First-principles data

CaCuSTe2Y (Cmcm) by r2SCAN → position of the strongest infrared absorption band 228 cm⁻¹, I_IR of the strongest band 420 km/mol, sum of IR intensities 2049 km/mol, highest polar LO phonon frequency 273 cm⁻¹
AlCuMg30O32 (P4/mmm) by r2SCAN → position of the strongest infrared absorption band 396 cm⁻¹, I_IR of the strongest band 7608 km/mol, sum of IR intensities 38664 km/mol, highest polar LO phonon frequency 741 cm⁻¹